DFT results

With r²SCAN, we obtain for ZnBe2S3 (space group Fdd2) a r2SCAN high-frequency relative permittivity of 5.14.
Calculations on In7GaAs8 (space group P-4m2, no. 115) with HSE06+D3 yield a computed band gap including spin-orbit coupling of 0.55 eV, a density ρ of 5.75 g/cm³ and an energy relative to the most stable decomposition products of 8 meV per atom.